DFT results

r2SCAN meta-GGA run on carbon at the Σ7 (321)[1̄11] symmetric tilt grain boundary in fcc iridium, segregation site: most open Ir, boundary area per solute atom = 0.83 nm² (remark: this method missed its lab check; the solute relaxes over 1 Å off that site) finished: segregation energy from an interstitial site in bulk Ir (negative if bound) = -0.56 eV